DFT results

crystal & space group & system & functional & remark & enthalpy of formation [eV per atom] \\
\hline
Li$_4$CdN$_2$ & C2/m, no. 12 & - & DFT-HSE06 & doubtful: it includes the strain energy of another functional's geometry & -0.27 \\
Hf$_3$TiS$_2$Se$_6$ & C2/m, no. 12 & - & rev-vdW-DF2 & - & -1.38 \\
LiNbS$_3$ & Amm2, no. 38 & - & PET-OMAD-S (machine-learned potential) & - & -0.82 \\
Mg$_5$Ag$_6$Cd & Immm, no. 71 & - & MS0 & doubtful: it includes the strain energy of another functional's geometry & -0.29 \\
SnNbPt2Se8 & P2/m & - & DFT-HSE06 & doubtful: it includes the strain energy of another functional's geometry & -0.50 \\
CaAgAuSiTe$_3$Se & P1, no. 1 & - & DFT-HSE06 & - & -0.59 \\
In$_4$GaPSb$_4$ & R3m, no. 160 & - & vdW-DF-cx & - & -0.03 \\
Ni$_5$AlAs & P4/mmm, no. 123 & - & DFT-PBEsol & - & -0.40 \\
Rb3OsS4 & I4/mmm & - & SCAN+rVV10 & doubtful: it includes the strain energy of another functional's geometry & -0.70 \\
ScTaZr6 & P-6m2 & - & DFT-PBEsol & - & 0.06 \\
PbRh2S6 & P-31m & - & SevenNet-l3i5 (machine-learned potential) & doubtful: it relaxed to a cell whose proportions differ from the given one's by over 8% & -0.21 \\
Cu2ZrTe3 & P21/m & - & vdW-DF3-opt2 & - & -0.46 \\
C$_6$H$_{14}$Cl$_4$CoP$_2$ & P2$_1$/c, no. 14 & - & DFT (LDA) & doubtful: it includes the strain energy of another functional's geometry & -0.41 \\
Mo$_2$V$_2$FeCoGa$_2$ & P$\bar{4}$m2, no. 115 & - & BEEF-vdW & doubtful: it includes the strain energy of another functional's geometry & 0.03 \\
TlSrF$_3$ & Pm$\bar{3}$m, no. 221 & - & DFT-PBEsol & doubtful: two programs disagree under PBEsol & -2.90 \\
Al$_2$Ga$_2$BP$_5$ & R3m, no. 160 & R3m configuration, 14% heteroatomic pairs & DFT-PBEsol & - & -0.31 \\